Relaxed structures from a DFT study of As on Si's site next to interstitial C in SiC (P63mc); 4H polytype

They can include metastable forms, forms that only their symmetry keeps from distorting, and reference structures, such as a clean host or a free molecule. Many lattices were held, and may come from another functional. Learned potentials proposed many of the starting structures, and made any amorphous part.

A supercell with the defect (1 As, 49 C and 47 Si atoms, net moment 1 μB), relaxed in r2SCAN:
97
Lattice="9.2337 5.3311 0 -9.2337 5.3311 0 0 5.3311 10.0772" pbc="T T T"
Si -6.161 5.322 0.003
Si -3.087 5.341 0.007
Si 0.013 5.344 0.009
Si 3.084 5.322 0.003
Si -4.638 7.972 0.011
Si -1.538 7.979 0.003
Si 1.561 7.973 0.012
Si 6.1 5.239 0.083
Si 0.055 10.571 0.082
C -1.538 2.643 1.802
C 1.54 2.665 1.885
C -6.157 5.324 1.894
C -3.077 5.333 1.892
C 0 5.335 1.894
C 3.079 5.324 1.894
C 6.121 5.312 1.933
C -4.623 7.988 1.902
C -1.539 8.001 1.896
C 1.546 7.989 1.903
C 4.617 7.995 1.884
C 0.034 10.642 1.932
Si -0.014 1.787 2.489
Si -4.615 4.439 2.512
Si -1.537 4.406 2.472
Si 1.538 4.44 2.512
Si -6.161 7.1 2.522
Si -3.077 7.104 2.522
Si 0.001 7.105 2.523
Si 3.085 7.1 2.522
Si 6.172 7.118 2.488
Si -1.538 9.79 2.513
Si 1.557 9.76 2.55
Si 4.6 4.429 2.55
C -1.538 4.435 4.391
C 1.544 4.445 4.408
C -6.151 7.106 4.415
C -3.071 7.11 4.425
C -0.005 7.111 4.425
C 3.075 7.106 4.415
C 6.153 7.128 4.394
C -4.624 9.772 4.435
C -1.538 9.829 4.377
C 1.548 9.773 4.435
C 4.613 9.776 4.407
C 0.005 12.459 4.395
Si -3.072 5.318 5.002
Si -0.006 5.319 5.003
Si 3.073 5.335 5.046
Si -7.687 7.999 5.026
Si -4.614 7.997 5.045
Si 1.537 7.998 5.046
Si 4.61 7.999 5.026
Si 7.695 7.997 5.026
Si -1.539 8.064 4.968
Si -3.087 10.696 5.026
Si 0.01 10.696 5.027
Si 3.084 10.666 5.045
C -1.54 8.446 6.758
C 0.076 5.209 6.899
C -4.592 8.001 6.929
C 1.514 8.002 6.929
C 4.566 7.987 6.914
C 6.075 10.538 6.898
C -6.174 10.666 6.934
C 3.095 10.666 6.933
C -3.128 10.768 6.91
C 0.051 10.769 6.911
C -1.539 13.328 6.926
C 1.588 13.319 6.914
Si -3.139 9.028 7.547
Si 1.529 6.227 7.579
Si 6.102 8.792 7.562
Si -6.145 8.894 7.562
Si 3.065 8.892 7.562
Si 0.058 9.028 7.55
Si -4.66 11.578 7.561
Si -1.54 11.567 7.555
Si 1.58 11.58 7.561
Si 4.623 11.557 7.579
Si 0.052 14.124 7.562
As -1.544 5.783 7.729
C -1.528 7.552 7.838
C -3.124 8.94 9.438
C 0.049 8.946 9.442
C 1.517 6.212 9.466
C 6.128 8.832 9.457
C -6.158 8.88 9.455
C 3.082 8.879 9.455
C -4.638 11.549 9.456
C -1.539 11.546 9.454
C 4.637 11.541 9.465
C 1.561 11.551 9.457
C 0.027 14.163 9.457
C 7.692 11.299 9.666
Si -1.535 7.931 9.778
Si -4.607 8.006 10.073
Si 1.532 8.007 10.074

A supercell with the defect (1 As, 49 C and 47 Si atoms, net moment 1 μB), relaxed in HSE06:
97
Lattice="9.2337 5.3311 0 -9.2337 5.3311 0 0 5.3311 10.0772" pbc="T T T"
Si -6.161 5.322 0.003
Si -3.087 5.341 0.007
Si 0.012 5.345 0.009
Si 3.085 5.322 0.003
Si -4.638 7.972 0.011
Si -1.538 7.979 0.003
Si 1.561 7.973 0.012
Si 6.099 5.239 0.082
Si 0.056 10.571 0.082
C -1.538 2.643 1.798
C 1.54 2.665 1.885
C -6.157 5.324 1.894
C -3.077 5.333 1.893
C 0 5.335 1.894
C 3.079 5.324 1.894
C 6.121 5.312 1.933
C -4.623 7.988 1.903
C -1.539 8.001 1.897
C 1.545 7.988 1.903
C 4.616 7.995 1.884
C 0.034 10.642 1.933
Si -0.015 1.787 2.488
Si -4.615 4.439 2.512
Si -1.538 4.405 2.471
Si 1.538 4.44 2.512
Si -6.161 7.1 2.522
Si -3.077 7.104 2.523
Si 0.001 7.105 2.524
Si 3.085 7.1 2.522
Si 6.173 7.118 2.487
Si -1.538 9.79 2.512
Si 4.6 4.429 2.551
Si 1.557 9.76 2.55
C -1.538 4.434 4.39
C 1.544 4.445 4.408
C -6.15 7.106 4.415
C -3.071 7.11 4.425
C -0.005 7.11 4.426
C 3.074 7.106 4.415
C 6.153 7.128 4.394
C -4.624 9.772 4.436
C -1.538 9.829 4.378
C 1.548 9.773 4.435
C 4.613 9.776 4.407
C 0.005 12.459 4.394
Si -3.072 5.317 5.002
Si -0.006 5.318 5.003
Si 3.073 5.335 5.046
Si -7.687 7.998 5.026
Si -4.614 7.997 5.045
Si 1.537 7.998 5.046
Si 4.61 7.998 5.026
Si 7.695 7.997 5.026
Si -1.539 8.065 4.968
Si -3.087 10.695 5.025
Si 0.01 10.695 5.026
Si 3.084 10.666 5.045
C -1.539 8.446 6.76
C 0.072 5.208 6.901
C -4.592 8.002 6.93
C 1.514 8.003 6.93
C 4.565 7.987 6.914
C 6.079 10.538 6.9
C -6.175 10.667 6.934
C 3.096 10.666 6.934
C -3.129 10.77 6.91
C 0.051 10.771 6.911
C -1.539 13.329 6.926
C 1.589 13.319 6.914
Si -3.14 9.031 7.549
Si 1.527 6.227 7.579
Si 6.101 8.791 7.562
Si -6.144 8.894 7.562
Si 3.064 8.893 7.562
Si 0.059 9.031 7.552
Si -4.661 11.579 7.561
Si -1.54 11.567 7.556
Si 1.581 11.58 7.561
Si 4.625 11.557 7.579
Si 0.053 14.123 7.562
As -1.543 5.782 7.73
C -1.529 7.551 7.836
C -3.123 8.94 9.439
C 0.047 8.945 9.442
C 1.517 6.212 9.466
C 6.128 8.832 9.457
C -6.158 8.88 9.455
C 3.082 8.88 9.455
C -4.638 11.549 9.456
C -1.539 11.547 9.454
C 4.637 11.541 9.465
C 1.561 11.551 9.457
C 0.027 14.163 9.457
C 7.692 11.298 9.661
Si -1.535 7.929 9.777
Si -4.607 8.006 10.073
Si 1.531 8.006 10.073

A supercell with the defect (1 As, 49 C and 47 Si atoms, net moment 1 μB), relaxed in PBEsol:
97
Lattice="9.2337 5.3311 0 -9.2337 5.3311 0 0 5.3311 10.0772" pbc="T T T"
Si -6.161 5.322 0.003
Si -3.087 5.343 0.008
Si 0.013 5.348 0.01
Si 3.084 5.321 0.003
Si -4.637 7.973 0.011
Si -1.538 7.983 0.001
Si 1.561 7.975 0.011
Si 6.095 5.239 0.083
Si 0.06 10.572 0.082
C -1.537 2.643 1.792
C 1.541 2.664 1.885
C -6.157 5.324 1.893
C -3.077 5.334 1.893
C -0.001 5.336 1.895
C 3.079 5.324 1.894
C 6.119 5.313 1.935
C -4.623 7.988 1.902
C -1.539 8.003 1.895
C 1.545 7.989 1.903
C 4.616 7.995 1.884
C 0.036 10.644 1.934
Si -0.014 1.787 2.489
Si -4.615 4.439 2.512
Si -1.537 4.405 2.472
Si 1.538 4.44 2.512
Si -6.161 7.1 2.523
Si -3.077 7.104 2.522
Si 0.001 7.106 2.523
Si 3.085 7.1 2.523
Si 6.173 7.118 2.488
Si -1.538 9.792 2.509
Si 4.598 4.428 2.552
Si 1.558 9.76 2.552
C -1.538 4.433 4.388
C 1.545 4.445 4.407
C -6.15 7.105 4.415
C -3.072 7.109 4.424
C -0.004 7.11 4.424
C 3.074 7.106 4.415
C 6.153 7.128 4.393
C -4.624 9.771 4.437
C -1.538 9.831 4.375
C 1.548 9.772 4.437
C 4.612 9.775 4.406
C 0.005 12.459 4.394
Si -3.073 5.317 5
Si -0.006 5.319 5.001
Si 3.073 5.335 5.047
Si -7.687 7.998 5.025
Si -4.614 7.997 5.046
Si 1.537 7.998 5.047
Si 4.61 7.998 5.026
Si 7.695 7.996 5.027
Si -1.539 8.064 4.959
Si -3.086 10.694 5.025
Si 0.01 10.694 5.026
Si 3.084 10.665 5.046
C -1.539 8.446 6.751
C 0.079 5.209 6.896
C -4.591 7.999 6.93
C 1.513 8.001 6.931
C 4.564 7.985 6.912
C 6.07 10.537 6.894
C -6.176 10.665 6.934
C 3.095 10.665 6.934
C -3.127 10.767 6.909
C 0.05 10.769 6.911
C -1.539 13.328 6.926
C 1.59 13.318 6.912
Si 1.527 6.228 7.579
Si 6.101 8.789 7.561
Si -6.144 8.894 7.562
Si 3.063 8.892 7.562
Si -3.144 9.026 7.553
Si 0.063 9.027 7.557
Si -4.662 11.577 7.562
Si -1.539 11.565 7.556
Si 1.582 11.58 7.562
Si 4.623 11.557 7.579
Si 0.052 14.122 7.561
As -1.545 5.776 7.731
C -1.527 7.56 7.836
C -3.122 8.939 9.443
C 0.048 8.946 9.447
C 1.518 6.213 9.465
C 6.129 8.834 9.454
C -6.158 8.88 9.455
C 3.082 8.88 9.455
C -4.637 11.549 9.456
C -1.539 11.548 9.454
C 4.636 11.542 9.465
C 1.561 11.552 9.457
C 0.027 14.165 9.455
C 7.692 11.305 9.67
Si -1.534 7.931 9.792
Si -4.608 8.005 10.074
Si 1.533 8.006 10.075

A supercell with the defect (1 As, 49 C and 47 Si atoms, net moment 1 μB), relaxed in RPBE:
97
Lattice="9.2337 5.3311 0 -9.2337 5.3311 0 0 5.3311 10.0772" pbc="T T T"
Si -6.161 5.322 0.003
Si -3.087 5.344 0.008
Si 0.013 5.348 0.011
Si 3.085 5.322 0.003
Si -4.638 7.974 0.011
Si -1.538 7.982 0.001
Si 1.561 7.975 0.011
Si 6.095 5.24 0.084
Si 0.06 10.572 0.083
C -1.537 2.644 1.792
C 1.541 2.664 1.886
C -6.157 5.325 1.893
C -3.077 5.334 1.893
C -0.001 5.336 1.895
C 3.079 5.324 1.894
C 6.118 5.313 1.936
C -4.623 7.989 1.902
C -1.539 8.003 1.895
C 1.546 7.989 1.903
C 4.616 7.995 1.885
C 0.037 10.644 1.935
Si -0.014 1.788 2.49
Si -4.615 4.439 2.511
Si -1.537 4.406 2.472
Si 1.538 4.44 2.512
Si -6.16 7.1 2.523
Si -3.078 7.104 2.522
Si 0.001 7.106 2.523
Si 3.085 7.1 2.523
Si 6.173 7.119 2.489
Si -1.538 9.792 2.509
Si 4.598 4.428 2.553
Si 1.559 9.76 2.552
C -1.538 4.433 4.388
C 1.546 4.444 4.406
C -6.15 7.105 4.415
C -3.072 7.109 4.423
C -0.004 7.11 4.424
C 3.074 7.105 4.414
C 6.153 7.128 4.393
C -4.624 9.771 4.437
C -1.538 9.831 4.374
C 1.548 9.772 4.437
C 4.611 9.775 4.405
C 0.005 12.459 4.394
Si -3.074 5.317 4.997
Si -0.005 5.318 4.999
Si 3.073 5.334 5.046
Si -7.687 7.998 5.025
Si -4.613 7.996 5.046
Si 1.537 7.998 5.047
Si 4.61 7.998 5.025
Si 7.695 7.996 5.027
Si -1.539 8.063 4.958
Si -3.086 10.694 5.025
Si 0.01 10.694 5.026
Si 3.083 10.665 5.046
C -1.539 8.447 6.748
C 0.084 5.207 6.892
C -4.591 7.999 6.93
C 1.513 8.001 6.931
C 4.563 7.985 6.912
C 6.065 10.536 6.891
C -6.174 10.665 6.934
C 3.094 10.664 6.934
C -3.127 10.768 6.91
C 0.05 10.769 6.911
C -1.539 13.329 6.925
C 1.591 13.318 6.912
Si 1.529 6.227 7.579
Si 6.1 8.79 7.561
Si -6.144 8.893 7.562
Si 3.063 8.892 7.562
Si -3.141 9.025 7.553
Si 0.061 9.026 7.557
Si -4.661 11.577 7.562
Si -1.54 11.565 7.556
Si 1.581 11.579 7.563
Si 4.621 11.557 7.579
Si 0.053 14.122 7.561
As -1.545 5.773 7.731
C -1.528 7.56 7.839
C -3.123 8.94 9.445
C 0.048 8.946 9.448
C 1.518 6.213 9.465
C 6.129 8.834 9.454
C -6.158 8.88 9.454
C 3.082 8.88 9.454
C -4.637 11.549 9.456
C -1.539 11.547 9.454
C 4.636 11.543 9.464
C 1.561 11.552 9.457
C 0.027 14.165 9.455
C 7.692 11.308 9.677
Si -1.534 7.933 9.794
Si -4.608 8.005 10.074
Si 1.533 8.006 10.075
